[PBE0-D3(BJ)] gas-phase reaction Be(NEt2)2 → Be(NEt2) + NEt2: d_reactant(Be-N), leaving ligand = 1.515 Å, summed Wiberg-Mayer bond order to the departing ligand = 0.52, relaxed force constant of the bond that breaks = 419 N/m, q_Bader(leaving ligand) in the reactant = -0.85 e, non-ZPE-corrected dissociation energy to fragments in their unrelaxed geometries = 427 kJ mol⁻¹